Calculations on Ba2CaF6 [P-3m1, No. 164] with GGA-PBEsol (remark: doubtful) yield a hole mass (harmonic mean over directions) of 5.190 m_e.
With GGA-PBE, we obtain for neutral Vac_Ge (site 8 of 9) in ordered Sn0.0625Ge0.5625Si0.375 [P3m1, No. 156] (vs. pure elements, 48 atoms/cell) (remark: doubtful) a defect formation energy of 2.78 eV.